Calculated properties

When the band of the skeletal bend at O bonded to C and Hf (mixed with the skeletal bend at Hf bonded to two Cl and four O; one mode per cell) at the reacting site after the step O-HfCl3* + HCOOH → O-HfCl2(O2CH)* + HCl (earlier: HfCl4 binds at O-H and loses Cl as HCl) on α-cristobalite SiO2(101) with 4.9 single silanols per nm² (1.6 nm² cell) is calculated with r2SCAN+rVV10 (remark: not checked against measurements; the product may have lower forms), the infrared intensity I$_{⊥}$ (per cell, field perpendicular to the surface plane) is 0.9 km/mol.
We ran rev-vdW-DF2 on the band of the twist of NH2 bonded to Ru and Si (mixed with the rock of CH3 bonded to C; 2 modes per cell) at the reacting site after the step Ru(dmbd)(CO)3 → Ru(dmbd)(CO)2* + CO (dmbd = 2,3-dimethylbutadiene) on β-Si$_{3}$N$_{4}$(0001) with NH$_{2}$ and NH coverages of 6.0 and 6.0 nm⁻² (1.5 nm² supercell) (remark: not checked against measurements; the product may have lower forms) and found that its infrared intensity I$_{⊥}$ (per cell, field perpendicular to the surface plane) is 15 km/mol.
We ran GGA-PBEsol on the band of the rock of CH3 bonded to Si (the 3rd highest in wavenumber of 3 such; one mode per cell) at the reacting site after the step N-H* + SiMe3(NMe2) → N-SiMe3* + HNMe2 on aminated monoclinic HfO$_{2}$(001) with 3.8 bridging NH$_{2}$ and 3.8 bridging OH per square nanometre (1.1 nm² supercell) (remark: not checked against measurements; the product may have lower forms) and found that its infrared intensity I$_{⊥}$ (per cell, field perpendicular to the surface plane) is 0.0 km/mol.
When the band of the symmetric W-O stretch of O bonded to Mo and three W (one mode per cell) at the reacting site after the step MoO2Cl* → MoO2* + Cl* (earlier: MoO2Cl2 dissociates at its bond to Cl) on bare W(110) (1.1 nm² cell) is calculated with GGA-PBEsol (remark: not checked against measurements; other bonds also changed, which the equation doesn't show; the product may have lower forms), the infrared intensity I$_{⊥}$ (per cell, field perpendicular to the surface plane) is 1.0 km/mol.
We ran GGA-PBEsol on the band of the bend of OH bonded to two Al (the highest in wavenumber of 3 such; one mode per cell) at the reacting site before the step O-SiMe3* + Al2Me6 → O-Al2Me5* + SiMe4 (earlier: SiMe3(NMe2) binds at O-H and loses NMe2 as HNMe2) on hydroxylated α-Al$_{2}$O$_{3}$(0001) surface with 15.3 bridging OH groups per nm² (1.4 nm² supercell) (remark: not checked against measurements) and found that its infrared intensity I$_{⊥}$ (per cell, field perpendicular to the surface plane) is 71 km/mol.
When the band of the bend of OH bonded to Ga and In (the highest in wavenumber of 3 such; one mode per cell) at the reacting site after the step O-H* + O-SiH2(NEt2)* → (O)2SiH2* + HNEt2 (earlier: SiH2(NEt2)2 binds at O-H and loses NEt2 as HNEt2) on amorphous InGaZnO$_{4}$ surface carrying 6.9 × 10¹⁴ OH/cm² (1.2 nm² supercell) is calculated with rev-vdW-DF2 (remark: not checked against measurements; one small patch, and a learned potential made the glass; the product may have lower forms), the infrared intensity I$_{⊥}$ (per cell, field perpendicular to the surface plane) is 5.7 km/mol.
We ran r2SCAN+rVV10 on the band of the antisymmetric Ir-O stretch of O bonded to three Ir (2 modes per cell) at the reacting site after the step MoO2Cl2 → MoOCl2* + O* on bare Ir(111) (1.0 nm² cell) (remark: not checked against measurements; the product may have lower forms) and found that its infrared intensity I$_{⊥}$ (per cell, field perpendicular to the surface plane) is 0.0 km/mol.
When the band of the bend of SiH bonded to three Si (8 modes per cell) at the reacting site after the step Si-H* + SiMe3(NMe2) → Si-SiMe3* + HNMe2 on H-passivated Si(111) surface with one H bonded to each top-layer Si (1.2 nm² supercell) is calculated with rev-vdW-DF2 (remark: not checked against measurements; the product may have lower forms), the infrared intensity I$_{⊥}$ (per cell, field perpendicular to the surface plane) is 4.7 km/mol.
We ran GGA-PBEsol on the band of the O-H stretch of weakly hydrogen-bonded OH bonded to Al (3 modes per cell) at the reacting site before the step O-H* + SiMe3(NMe2) → O-SiMe3* + HNMe2 on AlN(10-10), with one OH on each top Al and one H on each top N (0.9 nm² cell) (remark: not checked against measurements; rough, from few k-points) and found that its I$_{IR}$ per cell (in-plane, x + y) is 520 km/mol.
When the band of the Hf-O stretch of O bonded to Hf and three Zr (mixed with the Zr-O stretch of O bonded to Hf and three Zr; Zr-O stretch of O bonded to Hf and Zr; one mode per cell) at the reacting site before the step O-H* + O-HfCl3* → (O)2HfCl2* + HCl (earlier: HfCl4 binds at O-H and loses Cl as HCl) on hydroxylated monoclinic ZrO$_{2}$($\bar{1}$11) (bridging OH density 4.5 nm⁻²) (1.3 nm² supercell) is calculated with rev-vdW-DF2 (remark: not checked against measurements; less sure, as it couples to atoms that were held), the infrared intensity I$_{⊥}$ (per cell, field perpendicular to the surface plane) is 56 km/mol.
When the band of the antisymmetric Mo-N stretch of NH bonded to two Mo and N (mixed with the skeletal bend at NH bonded to two Mo and N; one mode per cell) at the reacting site after the step N2H4 → NHNH2* + H* (N2H4 dissociates at a bond to H) on Mo(110), with half a layer of O in threefold hollows (2×1) (1.1 nm² cell) is calculated with GGA-PBEsol (remark: not checked against measurements; the product may have lower forms), the infrared intensity I$_{⊥}$ (per cell, field perpendicular to the surface plane) is 0.0 km/mol.
We ran GGA-PBEsol on the band of the rock of CH3 bonded to Si (mixed with the rock of CH3 bonded to Ru and Si; one mode per cell) at the reacting site after the step SiHMe3 → SiMe3* + H* on pristine Ru(0001) slab (1.0 nm² supercell) (remark: not checked against measurements; the product may have lower forms) and found that its infrared intensity I$_{⊥}$ (per cell, field perpendicular to the surface plane) is 0.0 km/mol.
We ran GGA-PBEsol on the band of the torsion of CH3 bonded to N (one mode per cell) at the reacting site after the step Hf(NMe2)4 → Hf(NMe2)3* + NMe2* on GaN(10$\bar{1}$0) (bare) (1.0 nm² supercell) (remark: not checked against measurements; the product may have lower forms; rough, from few k-points) and found that its I$_{IR}$ per cell (in-plane, x + y) is 20 km/mol.
We ran rev-vdW-DF2 on the band of the C-H stretch of CH3 bonded to N (mixed with the symmetric C-H stretch of CH3 bonded to Si; 2 modes per cell) at the reacting site after the step SiMe3(NMe2) → SiMe3* + NMe2* on pristine Cu(111) slab (0.9 nm² supercell) (remark: not checked against measurements; the product may have lower forms) and found that its infrared intensity I$_{⊥}$ (per cell, field perpendicular to the surface plane) is 44 km/mol.
We ran GGA-PBEsol on the band of the antisymmetric deformation of CH3 bonded to N (3 modes per cell) at the reacting site after the step SiMe3(NMe2) → SiMe3* + NMe2* on InP(110) (bare) (1.5 nm² supercell) (remark: not checked against measurements; the product may have lower forms; rough, from few k-points) and found that its I$_{IR}$ per cell (in-plane, x + y) is 44 km/mol.
We ran GGA-PBEsol on the band of the antisymmetric B-H stretch of BH2 bonded to two Si (one mode per cell) at the reacting site after the step B2H6(g) → BH3* + BH3(g) (at the two atoms of one dimer (bare Si and bare Si)) on otherwise hydrogen-passivated Si$_{0.25}$Ge$_{0.75}$(001)-2×1 surface (2.5 nm² supercell) (remark: not checked against measurements; the product may have lower forms) and found that its infrared intensity I$_{⊥}$ (per cell, field perpendicular to the surface plane) is 0.0 km/mol.